Simulation summary

formula & space group & method & result \\
\hline
NaPdAlF6 & P-31c & DFT-r2SCAN & CBM effective mass 31.00 m0 \\
Ti2NiZn & P4mm & DFT-r2SCAN & Im ε_inter at ħω = 0.5 eV 24; Im ε_inter at ħω = 0.75 eV 31; Im ε_inter at ħω = 1 eV 32; Im ε_inter at ħω = 1.25 eV 28; Im ε_inter at ħω = 1.5 eV 32; Im ε_inter at ħω = 2 eV 26 \\
GePdSc & P-6m2 & DFT-r2SCAN & electronic density of states at the Fermi level N(EF) 0.44 per eV per atom \\
As3Ba8Br4Rh & R-3m & r²SCAN+rVV10 & arsenic 4p occupation number per atom 5.0; DOS-weighted average of E − E_VBM over occupied As 4p states -0.37 eV; bromine 4p occupation number per atom 5.8; DOS-weighted average of E − E_VBM over occupied Br 4p states -4.14 eV \\
FeH6LiNa3 & R-3m & r²SCAN shifted to the HSE06 gap & refractive index n (λ → ∞) 1.70; high-frequency dielectric constant 2.90; index of refraction n for 589 nm light 1.74; long-wavelength refractive-index anisotropy 0.016; birefringence at 589 nm 0.019; Abbe number Vd 24 \\
CrMg2O6W & P2_1/c & r²SCAN+U & enthalpy of formation -2.52 eV/atom \\
BaF5Gd & C2/c & DFT-r2SCAN & net magnetization 1.00 μB/atom \\
SrIrF6·2H2O & P2_1/c & DFT-r2SCAN & distance to the convex hull 96 meV atom⁻¹; E_coh per atom 4.07 eV/atom; density 4.42 g/cc; formation energy E_f calculated with spin–orbit coupling (SOC) -2.002 eV/atom \\
Ni2RhZr5 & I4/mcm & DFT-r2SCAN & hyperbolic bandwidth 0.00 eV; average interband contribution to Im(ε) in the 800–2500 nm range 59 \\
GdGe3Ni & Cmmm & DFT-r2SCAN & Drude plasma energy ħΩ_p 3.77 eV; Fermi-surface rms average of vF 6.37 ×10⁵ m/s; bulk resistivity × electron mean free path 24.0 ×10⁻¹⁶ Ω m²; lowest free-carrier plasma energy 2.21 eV; maximum plasma frequency 4.34 eV; ρλ along the most favorable axis 18.3 ×10⁻¹⁶ Ω m² \\
Br2ClIn & C2 & r²SCAN+rVV10 & shear modulus 9.0 GPa; Young's modulus (Y) 22.7 GPa; ν 0.27; density 4.37 g/cc; bulk modulus of elasticity 15.3 GPa; universal anisotropy index A^U 1.4 \\
F5V & P2_1 & r²SCAN+rVV10 & vanadium 3d occupation number per atom 2.6; DOS-weighted average of E − E_VBM over occupied V 3d states -3.36 eV; fluorine 2p occupation number per atom 5.4; DOS-weighted average of E − E_VBM over occupied F 2p states -1.78 eV \\